First-principles data

hydroxylated (-111) face of monoclinic-phase ZrO<sub>2</sub> bearing 4.5 bridging OH groups per square nanometer, N atom (in C4H12HfN2; bonded to 2 C and Hf; accepting an H bond from O) of the adsorbed product of the step O-H* + O-Hf(NMe2)3* → (O)2Hf(NMe2)2* + HNMe2 (earlier: Hf(NMe2)4 binds at O-H and loses NMe2 as HNMe2), θ = 0.75 nm⁻² by r2SCAN ΔSCF on r2SCAN+rVV10 geometries (remark: its lab check passed, but had no case like this; the product may have lower forms) → N 1s core-level binding energy (CLBE, from the surface's pre-adsorption vacuum level, aligned to one measured peak) 402.34 eV